1. B2CoLaRu (I-4m2): r2SCAN+rVV10 calculated VBM–CBM gap 0.00 eV